First-principles data

| Formula | Space group | System | Method | Remark | Result |
|---|---|---|---|---|---|
| ordered ScTa<sub>0.5</sub>Nb<sub>0.5</sub>O<sub>4</sub> | C2, #5 | - | r2SCAN+D3(BJ)-ATM | - | theoretical band-gap energy 3.80 eV |
| In2 Lu2 N7 Sc3 | R3m, #160 | - | r²SCAN | - | average volume per atom 12.3 Å3/atom |
| Cl1 H1 Na2 O1 | P2<sub>1</sub>/m, #11 | - | r2SCAN+D3(BJ)-ATM | - | average volume per atom 14.7 Å3/atom |
| Ge2 Ir1 Sr1 | R-3m, #166 | - | MACE-MPA-0 (machine-learned potential) | without LO-TO splitting | highest optical phonon frequency at Γ 170 1/cm |
| Al1 Au1 Cu1 Hf1 | F-43m, #216 | - | HSE | - | lowest optical phonon frequency at Γ (imaginary shown as negative) 106.7 1/cm |
| Al1 As4 Ga5 P2 | R3, #146 | - | PBEsol+D3(BJ) | - | average volume per atom 21.6 Å3/atom |
| Cs3RbAu4 | Pm-3m | - | mBJ | - | electron effective mass 0.44 m₀ |
| Hf1 Ta2 | P6/mmm, #191 | - | HISS | - | theoretical band-gap energy 0.00 eV |
| Au2CdGeTe4 | I-42m | - | LAK | doubtful: it includes the strain energy of another functional's geometry | formation enthalpy -0.20 eV/atom |
| As2 Cu1 Ni1 | P-3m1, #164 | - | HSE | - | single-crystal elastic constant C13 65.98 GPa; single-crystal elastic constant C33 175.8 GPa; single-crystal elastic constant C44 31.57 GPa; Poisson's ratio (Hill) 0.393; longitudinal sound velocity v<sub>l</sub> (polycrystalline) 4.438 km/s; transverse wave speed c<sub>T</sub> in a polycrystalline solid 1.861 km/s |
| MnFe2Ni | I4/mmm | +2% biaxial strain in the (001) plane | PBEsol+DMFT | - | max. long-lived d moment (PM state) 1.671 Bohr magnetons; instantaneous d-shell moment (maximum over sites) 2.598 Bohr magnetons; mass enhancement factor 3.017 |
| Ga1 S4 Sr1 Tl1 | P4/nbm, #125 | - | HSE | - | Debye temperature from elastic wave velocities 222.9 K |
| Ga3 Sb1 Se4 Te2 | Cm, #8 | - | HSE | - | theoretical band-gap energy 1.46 eV |
| Bi1 Fe1 La3 | R3m, #160 | - | DFT-LDA | - | theoretical band-gap energy 0.00 eV |
| ordered In<sub>0.5</sub>Ga<sub>0.5</sub>P<sub>0.5</sub>Sb<sub>0.5</sub> | P2<sub>1</sub>/m, #11 | - | TM | doubtful: it includes the strain energy of another functional's geometry | formation enthalpy 0.00 eV/atom |
| Mg4 O3 Te1 | P6<sub>3</sub>mc, #186 | - | r²SCAN | - | average volume per atom 16.0 Å3/atom |